Simulation summary

We ran PBEsol on a neutral Zr vacancy (site 1 of 2) in Ca3Zr3Sn2C2 (P-4m2) (30-atom cell) and found that its density of states within about 0.4 eV of the Fermi energy is 0.315 states/eV per atom. We ran r2SCAN on the Ga_Y⁰ defect in YCoGa₅ (P4/mmm, No. 123) (28-atom supercell) and found that its density of states within about 0.4 eV of the Fermi energy is 0.366 states/eV per atom. We ran PBEsol on the S_N defect (site 1 of 5) in Zr₅HfCN₅ (P3m1, No. 156) (1 out of 15) and found that its density of states within about 0.4 eV of the Fermi energy is 0.301 states/eV per atom. When Sb substituting for Sn (site 3 of 4) in Pd4AuAgSn4 (Pm) (25% Sb) is calculated with LDA, the density of states within about 0.4 eV of the Fermi energy is 0.313 states/eV per atom. We ran LDA on ordered Sr₂Mo₀.₅W₀.₅CrO₆ (I4/mmm, No. 139) (remark: not the ground state) and found that its density of states within about 0.4 eV of the Fermi energy is 0.328 states/eV per atom, its spin polarization P close to the Fermi level is 28.12 % and its largest atomic spin magnetic moment is 2.083 μ_B. We ran PBE on Ti3Pt (Pm-3n) and found that its density of states within about 0.4 eV of the Fermi energy is 1.133 states/eV per atom. We ran r2SCAN on WTi₃C₄ (R3̄m, No. 166) and found that its density of states within about 0.4 eV of the Fermi energy is 0.258 states/eV per atom. When the v_Ba⁰ defect in barium iron tantalate (Ba₂FeTaO₆) (P4/mmm, No. 123) (30-atom supercell) is calculated with r²SCAN+rVV10 (remark: not the ground state), the density of states within about 0.4 eV of the Fermi energy is 0.108 states/eV per atom, the spin polarization P close to the Fermi level is 57.30 %, the total spin moment ms of the cell is 13.02 μ_B and the largest atomic spin magnetic moment is 3.892 μ_B. When NiIr₃ (Pm3̄m, No. 221) is calculated with PBE, the density of states within about 0.4 eV of the Fermi energy is 1.418 states/eV per atom, the spin polarization P close to the Fermi level is -2.50 % and the largest atomic spin magnetic moment is 0.572 μ_B. We ran PBEsol on PtPd₃Ni₂Si₃ (Amm2, No. 38) and found that its density of states within about 0.4 eV of the Fermi energy is 0.225 states/eV per atom. When TiTaC2 (Pmmn) is calculated with r2SCAN, the density of states within about 0.4 eV of the Fermi energy is 0.284 states/eV per atom. We ran PBEsol on ditantalum silicide (Ta₂Si) (I4/mcm, No. 140) and found that its density of states within about 0.4 eV of the Fermi energy is 0.591 states/eV per atom. We ran PBE on the Hf_Zr defect in Zr₂MoRh₃ (R3̄m, No. 166) (-1.5% biaxial strain in the (0001) plane (cubic {111}), 1 in 8 substituted) and found that its density of states within about 0.4 eV of the Fermi energy is 0.907 states/eV per atom. We ran r2SCAN on Ge₃Si₅C₅Sn₃ (Pm, No. 6) and found that its density of states within about 0.4 eV of the Fermi energy is 0.118 states/eV per atom. When the O_N defect (site 3 of 3) in HfNb₅N₆ (P6̄m2, No. 187) (doped with 16.7% oxygen) is calculated with r2SCAN, the density of states within about 0.4 eV of the Fermi energy is 0.239 states/eV per atom. When W substituting for Mo in Mo2C (Pbcn) (12.5% W) is calculated with AM05, the density of states within about 0.4 eV of the Fermi energy is 0.535 states/eV per atom. When L10 CuPd (P4/mmm) is calculated with PBE (remark: doubtful), the density of states within about 0.4 eV of the Fermi energy is 0.671 states/eV per atom. We ran PBE on Ru₂CoNiAl₂ (P2/m, No. 10) and found that its density of states within about 0.4 eV of the Fermi energy is 0.970 states/eV per atom, its spin polarization P close to the Fermi level is -5.44 % and its largest atomic spin magnetic moment is 0.811 μ_B. When the v_Al⁰ defect (site 2 of 2) in D022 titanium trialuminide (36-atom supercell) is calculated with PBEsol, the density of states within about 0.4 eV of the Fermi energy is 0.540 states/eV per atom. When O substituting for N (next to 6 Mo) in WMo3N4 (P-3m1) (25% O) is calculated with PBE, the density of states within about 0.4 eV of the Fermi energy is 0.535 states/eV per atom. When TiVSi₄ (P2₁/m, No. 11) is calculated with SCAN, the density of states within about 0.4 eV of the Fermi energy is 0.435 states/eV per atom. We ran PBEsol on ScZrGa2Ge2 (C2) and found that its density of states within about 0.4 eV of the Fermi energy is 0.415 states/eV per atom. When Ni12Al2BiSb (Fmm2) is calculated with r2SCAN, the density of states within about 0.4 eV of the Fermi energy is 0.778 states/eV per atom. We ran r2SCAN on VNb₂TaO₈ (Cmm2, No. 35) and found that its density of states within about 0.4 eV of the Fermi energy is 0.303 states/eV per atom, its spin polarization P close to the Fermi level is 68.49 % and its largest atomic spin magnetic moment is 2.306 μ_B. When NbMoAs2 (P-3m1) is calculated with LAK, the density of states within about 0.4 eV of the Fermi energy is 0.442 states/eV per atom. When TiHfCN (R3m, No. 160) is calculated with PBE, the density of states within about 0.4 eV of the Fermi energy is 0.288 states/eV per atom. When the Cl_Se defect (site 1 of 3) in HfSnSe₃Te (P3m1, No. 156) (doped with 16.7% chlorine) is calculated with rev-vdW-DF2, the density of states within about 0.4 eV of the Fermi energy is 0.277 states/eV per atom. When Nb₄AlC₃ MAX phase is calculated with r2SCAN, the density of states within about 0.4 eV of the Fermi energy is 0.288 states/eV per atom. When the Al_Ge defect (site 3 of 4) in Ge₄Si₃C₃ (Cm, No. 8) (1 out of 12) is calculated with r²SCAN+D3(BJ), the density of states within about 0.4 eV of the Fermi energy is 0.179 states/eV per atom. We ran PBE on BaSrNiAsO6 (F-43m) (remark: doubtful) and found that its density of states within about 0.4 eV of the Fermi energy is 0.405 states/eV per atom. When a neutral Nb-on-Hf antisite (site 2 of 2) in Hf3Nb2CN4 (R-3m) (40-atom cell) is calculated with PBEsol, the density of states within about 0.4 eV of the Fermi energy is 0.341 states/eV per atom. When the Oᵢ⁰ defect in ordered Hf₀.₅Zr₀.₅MoSi (Pmc2₁, No. 26) (24-atom supercell) is calculated with vdW-DF-cx, the density of states within about 0.4 eV of the Fermi energy is 0.459 states/eV per atom.